[r2SCAN] TiWMoCr (F-43m): ⟨V_Bader⟩(Ti) = 9.8 Å3, ⟨V_Bader⟩(W) = 19.4 Å3, ⟨V_Bader⟩(Mo) = 17.6 Å3, ⟨V_Bader⟩(Cr) = 12.9 Å3